First-principles data

When Cu6NiRh (P4/mmm, no. 123) is calculated with PET-OMat-S (machine-learned potential), the elastic constant C44 is 89.68 GPa and the Poisson's ratio (Hill average) is 0.359.